EAM (force field) run on CuAl [No. 187], uniaxial strain ∥ [11̄00]: +2% (remark: without LO-TO splitting) finished: highest-frequency Γ mode without LO–TO splitting = 306 cm-1
HSE06@PBE run on GaInAg₂S₄ [No. 82], +1.8% shear, axes [001] and [100] finished: calculated band-gap energy = 1.66 eV
LDA run on Ge₂SSe [No. 31] finished: mean atomic volume = 20.6 Å^3/atom
PBEsol run on Pb2ZrTiO6 [Pmm2], +0.75% uniaxial strain along [100] (remark: doubtful) finished: directionally averaged hole effective mass (harmonic mean) = 0.518 m_0